Y₃O [R3̄c, No. 167], (112̄3) surface plane; r²SCAN; E_surf 0.94 J/m2
YCoWO6 [Pna21], (100) surface, no spin; r2SCAN+rVV10; E_surf 1.61 J/m2
TbInF₄ [Cm, No. 8], (110) surface plane; r²SCAN; E_surf 0.33 J/m2
pyrite iridium dioxide, (211) surface plane; r²SCAN; E_surf 2.14 J/m2
CdZn₂I₆ [Pc, No. 7], (111̄) surface plane; r2SCAN+rVV10; E_surf 0.15 J/m2
scheelite-type yttrium arsenate [I4₁/a, No. 88], (001) surface plane; r²SCAN; E_surf 0.92 J/m2
TlGe2PTe4 [R3m], (01-15) surface; r²SCAN; E_surf 0.19 J/m2
Ba2HfTiO6 [Fm-3m], (210) surface; r²SCAN; E_surf 1.29 J/m2
In2TiS5 [P-1], (011) surface; r2SCAN+rVV10 (remark: perhaps lowered by a distortion); E_surf 0.46 J/m2
PaTe₅ [Cmcm, No. 63], (021) surface plane; r2SCAN+rVV10 (remark: perhaps lowered by a distortion); E_surf 0.15 J/m2
mercuric sulfide [C2/c, No. 15], (100) surface plane; r²SCAN; E_surf 0.18 J/m2
(ClF₂)(PF₆) [P1̄, No. 2], (11̄0) surface plane; r2SCAN+rVV10; E_surf 0.15 J/m2
Pt₂TiO₄ [I4₁/amd, No. 141], (101) surface plane; r2SCAN+U; E_surf 0.99 J/m2
Gd₅Y₃O₁₂ [I2₁2₁2₁, No. 24], (101) surface plane; r²SCAN; E_surf 1.28 J/m2
NbWGeSi₃ [P4mm, No. 99], (102) surface plane; r²SCAN; E_surf 2.05 J/m2
Ta₂VN₅ [Cmcm, No. 63], (110) surface plane; r²SCAN; E_surf 0.92 J/m2
Bi2Ge2O7 [Fd-3m], (331) surface; r²SCAN (remark: may be polar); E_surf 0.86 J/m2
NaAgSe2 [C2/m], (111) surface; r2SCAN+rVV10; E_surf 0.39 J/m2
Ca₂MgHgS₄ [P3̄m1, No. 164], (011̄1) surface plane; r²SCAN (remark: perhaps lowered by a distortion); E_surf 0.41 J/m2
NaAlSi₆O(CN₂)₄N₆ [P2₁, No. 4], (101) surface plane; r²SCAN; E_surf 1.27 J/m2
MgHgCd₂Se₄ [I4̄2m, No. 121], (101) surface plane; r2SCAN+rVV10; E_surf 0.60 J/m2
BeNiO₂ [P3m1, No. 156], (011̄2) surface plane; r2SCAN+U; E_surf 1.06 J/m2
Ti₄Ge₂N₇ [R3̄m, No. 166], (0001) surface plane; r2SCAN+rVV10; E_surf 0.24 J/m2
FeCoB [Fmmm, No. 69], (101) surface plane; r²SCAN; E_surf 2.64 J/m2